Computed values

Crystal  System  Method  Shortest bond from adsorbate O to surface Ir [angstrom]  Shortest bond from adsorbate C to surface Ir [angstrom]  Largest change in carbon-oxygen bond length on adsorption [angstrom]  Largest Δd(C-C) on adsorption [angstrom]  Largest change in oxygen-hydrogen bond length on adsorption [angstrom]
acetylacetone (enol) adsorbed on bare Ir(111)  coverage 0.98 per nm², intact  r2SCAN+rVV10  2.04  2.17  0.142  0.061  -0.026